First-principles data

With DFT-PBEsol, we obtain for iron(II) carbonate (R-3c) (at 5 GPa) a net magnetic moment μ of 0.80 Bohr magnetons per atom.